La in place of Zr paired with a vacancy of O at the 180° domain wall on (100) in polar orthorhombic (Pca21) ZrO2, with the tetragonal pattern reversed and the polar layers in register, charge +1, defect at (0, 0, 0) and (-0.25, -0.25, 0.25) of the non-polar parent's cell, 3-fold O site, one defect per 51 Å² of wall
functional: r²SCAN+rVV10
shortest bond of La (at its best place at the wall): 2.26 Å
Bader charge of La (at its best place at the wall): 2.13 e
shortest bond of La (in its preferred domain): 2.28 Å
Bader charge of La (in its preferred domain): 2.11 e

H-transfer step from adsorbed PH3 to the Cu(111) surface, PH3* → PH2* + H*
functional: r²SCAN+rVV10//rev-vdW-DF2
remark: the same calculation in rev-vdW-DF2 missed its lab check
activation barrier from the adsorbed reactant: 0.50 eV
energy of the transition state relative to the gas-phase reactant: -0.50 eV

Nb2N (P-31m, No. 162), migration of the palladium interstitial
functional: PBEsol on r²SCAN geometries
remark: not checked against measurements; a lower, disordered structure isn't counted
migration barrier (within the (001) plane): 0.90 eV
migration barrier (in all three dimensions): 2.48 eV
solution energy at the highest saddle (against bulk Pd): 6.36 eV

reconstructed bare m-HfO2 (001), with O swapped for 2 Cl at 2.8 nm⁻², recoil ejection of HfCl2 from the surface, outward-normal kick to the whole HfCl2 group incl. shared ligands, 3 Hf-O and 2 Cl-Hf bonds to the surface, Hf 2.27 Å below the highest atom, 1.06 nm² cell, 0 K, one trajectory, 11.56 eV recoil, departing fragment = kicked atoms plus ligands that stayed on them, minus any that broke away
functional: r²SCAN molecular dynamics
remark: may be off, as the trajectory didn't conserve energy well
greatest force pulling the departing fragment back: 6.14 eV/Å
rise of the departing fragment at the greatest force: 0.89 Å

polar orthorhombic (Pca21) Hf0.5Zr0.5O2 with Ca on 6.25% of the cation sites and compensating vacancies on 3.12% of the O sites, (111) film at +2% biaxial strain, one quasi-random Hf15Zr15Ca2O62 cell, uniform polarization reversal with the polar and spacer layers swapping roles
functional: DFT-PBEsol
remark: not checked against measurements
switching barrier: 33.2 meV per formula unit
energy of the reversed state relative to the start, with the dopants left in place: 28.0 meV per formula unit
spontaneous polarization (half the charge switched along c): 38.0 μC/cm²

NbN (P-6m2), Be on Nb's site
functional: optB86b-vdW on r²SCAN geometries
remark: not checked against measurements
solution energy (against bulk Be and bulk Nb): 3.41 eV

reaction Rh(C2H4)2(Cp)* → Rh(C2H4)2* + (Cp)* on Rh(100)
functional: harmonic transition-state theory on rev-vdW-DF2
remark: this method missed its lab check on barriers; the barrier may be too low, as DFT didn't follow the whole path
log10 of the backward rate constant in s⁻¹ (300 °C, per site at unit coverages): -0.5
log10 of the reaction probability per collision from the gas (300 °C): 0.0

pristine Cu2O (111) facet, surface Cu atom (bonded to O and H, and to C of the adsorbate; 0.7 Å below the adsorbate-free surface's top heavy atom) beside reacted SiH2(NHtBu)2 (split into C8H21N2Si (on Cu and O) and OH (with O from the slab, with no bond to the surface)), coverage 0.81 × 10¹⁴ cm⁻²
functional: PBEsol ΔSCF on r²SCAN+rVV10 geometries
remark: its lab check passed, but had no case like this; another termination may be more stable; the surface is metastable, as it has a lower form; includes a rearrangement of the slab; other products may be lower; less sure for a transition metal in a compound
core-level Cu 2p3/2 binding-energy shift (relative to the substrate's own line): 0.20 eV

B diffusion along the (21-31) twin boundary in hcp Ru
functional: RPBE
remark: the same calculation in r2SCAN missed its lab check
activation energy including any defect formation (along [-12-1-3]): 0.96 eV
activation energy including any defect formation (in the plane, perpendicular to [-12-1-3]): 2.12 eV
activation energy in the easiest direction minus the bulk's: -0.71 eV
activation energy in the easiest direction minus the bulk's, plus the segregation energy: -2.80 eV

AlH3(N(CH3)3) adsorbed on Al/Ni-terminated NiAl(110) precovered with 3.0 (EtCp) per nm², 1.64 nm² cell
functional: rev-vdW-DF2
remark: this method missed its lab check on clean surfaces; the clean surface's cell may differ in width
change in adsorption energy from the clean surface (positive if weaker): 0.81 eV

Ca/Ti co-substituted wurtzite AlN with cation-site fractions of 8.33% Ca and 8.33% Ti, (0001)-oriented film at 0% epitaxial strain, biaxial, one Al40Ca4Ti4N48 special quasirandom structure, uniform switching through the hexagonal layered (h-BN-type) phase
functional: HSE06 on r²SCAN+rVV10 geometries
remark: not checked against measurements
switching barrier: 364.1 meV per formula unit

wurtzite GaN (P63mc), P on N's site next to interstitial F, net spin 1 μB at charge 0 and 0 μB at charge -1
functional: DD-r²SCAN
remark: one charge is never the lowest (negative U)
transition level above valence band (0/-1): 1.38 eV
transition level below conduction band (0/-1): 2.31 eV